Simulation summary

PBE0-D3(BJ) run on gaseous Al(MeCp)3 finished: min. d(Al-C) (central atom–ligand) = 2.030 Å, r_max(Al–C), central atom to ligand = 3.352 Å, IAO charge on the central Al = 1.15 e, net atomic charge of the central aluminum atom by Bader partitioning = 2.29 e
r²SCAN with HSE06 band edges run on monoclinic hafnium dioxide (P21/c, #14), Al interstitial (remark: a lower state may be missing; an unsure finite-size correction; the host's gap may be too narrow; the carriers probably lie mostly on the host's atoms) finished: trap level Et − Ev (+3/+1) = 4.37 eV, trap depth Ec − Et (+3/+1) = 1.31 eV